Calculated properties

When an O atom (neighbours Ga at 1.86 Å (which has 4 O), Zn at 2.02 Å (4 O), Zn at 2.04 Å (4 O), In at 2.20 Å (5 O)) in non-crystalline In–Ga–Zn oxide with [In]:[Ga]:[Zn] = 2:1:3 (defect-free, quenched sample 2, 1 eV broadening, energy scale calibrated to ZnO's measured peak) is calculated with r2SCAN with half a core hole (remark: such values missed their lab check; a learned potential made the glass), the oxygen K-edge XAS onset (0.25 Mb cross-section threshold) is 532.51 eV, the intensity-weighted mean energy of the O K-edge absorption (528–548 eV) is 538.76 eV, the photon energy of the 1st of 3 absorption maxima at the oxygen K edge is 534.8 eV, the energy of the 2nd of 3 peaks in the O K-edge XANES is 537.8 eV and the position of the 3rd of 3 oxygen K-edge X-ray absorption peaks is 545.8 eV.

When the vacancy-Si pair (V_In–Si_In) in bixbyite indium(III) oxide (charge -2, C1 symmetry, atom: the defect's Si, with 4 O as neighbours) is calculated with r²SCAN, the on-site IFC along the stiffest principal axis (rest of the lattice fixed) is 43.0 eV/Å², the second-largest eigenvalue of the single-atom Hessian (all other atoms frozen) is 38.8 eV/Å² and the minimum principal value of the onsite force-constant tensor Φ_ii (all other atoms clamped) is 26.6 eV/Å².